DFT results

| Crystal | Case | Theory | Remark | Result |
|---|---|---|---|---|
| FSG (SiOF) with 7 at.% F (modeled as Si36F8O68) | reaction Si-O + H2O → Si-OH + H-O of one molecule with one Si-O bond, representative scissile bond of 1.62 Å, attacked Si center 4-fold coordinated by O, departing O 2-fold by Si with a bond angle of 135° | r2SCAN+rVV10 | the glass is a bond-switching model | ZPE correction to the energy of the reactant complex (relative to the isolated molecule and pristine glass) 0.06 eV; zero-point energy correction to the transition-state energy relative to the free gas and the empty glass -0.01 eV; zero-point contribution to the energy of reaction (referenced to the isolated molecule and pristine glass) 0.10 eV |
| a-SiOₓ (x = 1.5, Si44O66 model) | reaction Si-O + H2O → Si-OH + H-O of one molecule with one Si-O bond, representative scissile bond of 1.64 Å, attacked Si center 4-fold coordinated by O, departing O 2-fold by Si with a bond angle of 124° | r2SCAN+rVV10 | the glass is a bond-switching model | ZPE correction to the energy of the reactant complex (relative to the isolated molecule and pristine glass) 0.08 eV; zero-point contribution to the energy of reaction (referenced to the isolated molecule and pristine glass) 0.12 eV |
| porous OSG (SiCOH) with CH3/Si = 2/3 (Si27C18O45H54 cell) | reaction Si-O + H2 → Si-H + H-O of one molecule with one Si-O bond, representative scissile bond of 1.61 Å, attacked Si center 4-fold coordinated by O, departing O 2-fold by Si with a bond angle of 143° | r2SCAN+rVV10 | the glass is a bond-switching model | ZPE correction to the energy of the reactant complex (relative to the isolated molecule and pristine glass) 0.02 eV; zero-point energy correction to the transition-state energy relative to the free gas and the empty glass 0.12 eV; zero-point contribution to the energy of reaction (referenced to the isolated molecule and pristine glass) 0.23 eV |
| non-crystalline SiBCN with 8 atom % H (represented by Si28B24N54C8H10) | reaction Si-C + H2 → Si-H + H-C of one molecule with one Si-C bond, at one 1.77 Å bond picked for a low transition state and for a low product, with the attacked Si bonded to 2 N and 1 C, and the leaving C to 1 B and 2 Si at angles of 110° and 117° to the bond | r2SCAN+rVV10 | the glass is a bond-switching model; this glass's gap and easiest reactions may be those of defects | ZPE correction to the energy of the reactant complex (relative to the isolated molecule and pristine glass) 0.06 eV |
| amorphous SiC:H with a hydrogen content of 42 at.% (simulation cell Si40C44H60) | reaction Si-CH3 + HF → Si-F + CH4 of one molecule with one Si-CH3 bond, at one 1.88 Å bond picked for a low transition state, with the attacked Si bonded to 2 C and 2 Si, and the leaving C to 3 H and 1 Si at angles of 108°, 109° and 114° to the bond | r2SCAN+rVV10 | the glass is a bond-switching model | ZPE correction to the energy of the reactant complex (relative to the isolated molecule and pristine glass) 0.05 eV; zero-point energy correction to the transition-state energy relative to the free gas and the empty glass -0.04 eV; vibrational zero-point term in the reaction energy (starting from the free molecule and the gas-free glass, ending with the by-product as free gas) 0.02 eV |
| methylated silica glass (SiCOH) with three Si atoms per methyl group (simulation cell Si30C10O55H30) | reaction Si-CH3 + H2 → Si-H + CH4 of one molecule with one Si-CH3 bond, a single typical 1.84 Å bond between the attacked Si (bound to 3 O, 1 C) and the leaving C (bound to 3 H, 1 Si, angles to the bond 111°, 111°, 111°) | r2SCAN+rVV10 | the glass is a bond-switching model | ZPE correction to the energy of the reactant complex (relative to the isolated molecule and pristine glass) 0.06 eV; vibrational zero-point term in the reaction energy (starting from the free molecule and the gas-free glass, ending with the by-product as free gas) 0.19 eV |
| vitreous La2Si2O7 | reaction La-O + H2O → La-OH + H-O of one molecule with one La-O bond, at one representative 2.51 Å La–O bond, attacked La coordinated by 7 O, leaving O by 1 Si and 2 La at 97° and 136° to that bond | r2SCAN+rVV10 | a learned potential made the glass; other bonds change too | ZPE correction to the energy of the reactant complex (relative to the isolated molecule and pristine glass) 0.07 eV; zero-point energy correction to the transition-state energy relative to the free gas and the empty glass 0.08 eV; zero-point contribution to the energy of reaction (referenced to the isolated molecule and pristine glass) 0.10 eV |
| Si36N22C28H54 model of a-SiCN:H at 39 at% H | reaction Si-CH3 + HF → Si-F + CH4 of one molecule with one Si-CH3 bond, attack on Si bonded to 2 N and 2 C, cleaving one 1.86 Å bond to C that carries 3 H and 1 Si, at 110°, 111° and 112° to that bond, site chosen for low TS energy | r2SCAN+rVV10 | the glass is a bond-switching model | ZPE correction to the energy of the reactant complex (relative to the isolated molecule and pristine glass) 0.05 eV; zero-point energy correction to the transition-state energy relative to the free gas and the empty glass -0.01 eV; vibrational zero-point term in the reaction energy (starting from the free molecule and the gas-free glass, ending with the by-product as free gas) 0.04 eV |
| a-SiN:H with 20 at.% H (Si44N62H26 model) | reaction Si-H + H2 → Si-H + H2 of one molecule with one Si-H bond, local environment of one 1.47 Å bond selected for low product-state energy: target Si linked to 1 H and 3 N, outgoing H to 1 Si | r2SCAN+rVV10 | the glass is a bond-switching model | ZPE correction to the energy of the reactant complex (relative to the isolated molecule and pristine glass) 0.04 eV |
| borosilicate glass with four B to 15 Si (modelled as Si30B8O72) | reaction Si-O + HF → Si-F + H-O of one molecule with one Si-O bond, at one 1.63 Å bond picked as typical, with the attacked Si bonded to 4 O, and the leaving O to 2 Si at an angle of 124° to the bond | r2SCAN+rVV10 | the glass is a bond-switching model | ZPE correction to the energy of the reactant complex (relative to the isolated molecule and pristine glass) 0.07 eV; zero-point contribution to the energy of reaction (referenced to the isolated molecule and pristine glass) 0.09 eV |
| phosphosilicate glass with one P to eight Si (modelled as Si32P4O74) | reaction Si-O + HCl → Si-Cl + H-O of one molecule with one Si-O bond, at one 1.62 Å bond picked as typical, with the attacked Si bonded to 4 O, and the leaving O to 2 Si at an angle of 141° to the bond | r2SCAN+rVV10 | the glass is a bond-switching model | ZPE correction to the energy of the reactant complex (relative to the isolated molecule and pristine glass) 0.06 eV |
| vitreous AlN | reaction Al-N + NH3 → Al-NH2 + H-N of one molecule with one Al-N bond, at one 1.86 Å bond picked for a low product, with the attacked Al bonded to 4 N, and the leaving N to 4 Al at angles of 94°, 101° and 139° to the bond | r2SCAN+rVV10 | a learned potential made the glass; other bonds change too; includes a lasting rearrangement of the glass | ZPE correction to the energy of the reactant complex (relative to the isolated molecule and pristine glass) 0.14 eV |